Computed values

compound & space group & system & method & result & measured \\
\hline
Y2HfS5 & Pnma & - & r2SCAN+rVV10 & ΔH$_{f}$ -2.2 eV atom⁻¹ & - \\
actinium protactinium carbide AcPaC$_{2}$ & R$\bar{3}$m, #166 & - & r2SCAN+rVV10 & ΔH$_{f}$ -0.2 eV atom⁻¹ & - \\
Fe9GaGe2 & P4/mmm & - & DFT (r2SCAN) & ΔH$_{f}$ -0.1 eV atom⁻¹ & - \\
(100)-oriented Ga$_{2}$ScAu$_{2}$AgO$_{6}$ surface & C2/m, #12 & - & DFT (r2SCAN) & E$_{vac}$ − E$_{VBM}$ 5.1 eV & - \\
AlCaGeN$_{3}$ & P2$_{1}$, #4 & - & DFT (r2SCAN) & shear modulus G 85 GPa; Young's modulus (Y) 217 GPa & - \\
Mg-Be-Al compound Mg$_{14}$BeAl & P4/mmm, #123 & - & DFT (r2SCAN) & bulk modulus 43 GPa & - \\
cobalt rhodium germanide Co$_{3}$Rh$_{8}$Ge$_{4}$ & P4/mmm, #123 & - & DFT (r2SCAN) & shear modulus G 92 GPa; Young's modulus (Y) 241 GPa & - \\
strontium platinum fluoride SrPtF$_{6}$ & R$\bar{3}$, #148 & - & r2SCAN0 & computed VBM–CBM gap 6.3 eV & - \\
Ag$_{2}$SO$_{2}$ & P2$_{1}$3, #198 & - & DFT (r2SCAN) & volume per atom 15 Å³ per atom & - \\
Li17Zr9N17 & R3m & - & DFT (r2SCAN) & ΔH$_{f}$ -1.3 eV atom⁻¹ & - \\
hafnium ruthenium silicide Hf$_{3}$Ru$_{4}$Si & P4/mmm, #123 & - & DFT (r2SCAN) & ΔH$_{f}$ -0.8 eV atom⁻¹ & - \\
SnGe6Si & P-42m & - & hybrid DFT (HSE06) & computed smallest direct gap 0.39 eV; theoretical density 5.06 g/cm³ & - \\
wolframite-type TaInO$_{4}$ & - & neutral O vacancy (V$_{\mathrm{O}}$) & hybrid DFT (HSE06) & total magnetic moment change ΔM upon vacancy formation 0.00 Bohr magnetons & - \\
PbLu2S4 & Pnma & no spin & r2SCAN+rVV10 & theoretical density 6.92 g/cm³; E$_{coh}$ per atom 5.32 eV atom⁻¹ & PbLu2S4 (phase not stated): density 6.964 g/cm³ (orthorhombic, X-ray density) \\
Cs2LiAlAs2 & Cmce & (010) surface & r2SCAN+rVV10 & E$_{vac}$ − E$_{VBM}$ 1.4 eV & - \\
scandium cobalt gallium germanide Sc$_{9}$Co$_{4}$Ga$_{2}$Ge & P4/mmm, #123 & - & DFT (r2SCAN) & theoretical density 4.94 g/cm³; ΔE vs. competing phases 67 meV/atom; E$_{coh}$ per atom 4.49 eV atom⁻¹; density of states at the Fermi level 0.43 per eV per atom & - \\
TiAs$_{2}$O$_{7}$ & P2$_{1}$/c, #14 & - & DFT (r2SCAN) & theoretical density 3.68 g/cm³; ΔE vs. competing phases -47 meV/atom; E$_{coh}$ per atom 4.92 eV atom⁻¹ & - \\
(110)-oriented ZnLi$_{4}$TeO$_{6}$ surface & C2, #5 & - & DFT (r2SCAN) & surface formation energy 0.9 J/m2 & - \\
potassium strontium nickel germanide K$_{2}$SrNi$_{4}$Ge$_{4}$ & I4/mmm, #139 & - & r2SCAN+rVV10 & net magnetization 0.0 Bohr magnetons per atom & - \\
tantalum niobium carbide TaNbC & P2$_{1}$/m, #11 & neutral C vacancy (V$_{\mathrm{C}}$), μ_C at the C-rich limit & DFT (r2SCAN) & defect formation energy 3.4 eV & - \\
HfGd$_{3}$O$_{5}$N & Cmc2$_{1}$, #36 & - & DFT (r2SCAN) & theoretical density 8.55 g/cm³; ΔE vs. competing phases 68 meV/atom; E$_{coh}$ per atom 7.09 eV atom⁻¹ & - \\
cesium platinum copper phosphide CsPtCu$_{5}$P$_{2}$ & P4/mmm, #123 & - & DFT-PBEsol & theoretical density 7.39 g/cm³; ΔE vs. competing phases 68 meV/atom; density of states at the Fermi level 0.24 per eV per atom & - \\
Ga3AsS3 & Cm & - & the study of doping limits (r2SCAN+rVV10, against HSE06's band edges) & p-type pinning level E$_{pin}$ − E$_{VBM}$ 1.21 eV; n-type doping limit below the conduction band minimum 0.64 eV; lower of the n-type and p-type doping limits 0.64 eV & - \\
hafnium molybdenum phosphide Hf$_{9}$Mo$_{4}$P & P6$_{3}$/mmc, #194 & (10$\bar{1}$1) surface & DFT (r2SCAN) & WF 3.9 eV & - \\